We ran GGA-PBEsol on zinc telluride (-0.8% uniaxial strain along [111]) and found that its lowest ω_opt(Γ) (< 0 if imaginary) is 182.9 cm-1. When MgV2S6 (C2/m, No. 12) (+1.5% biaxial strain in the (001) plane) is calculated with r²SCAN, the lowest ω_opt(Γ) (< 0 if imaginary) is 84.45 cm-1.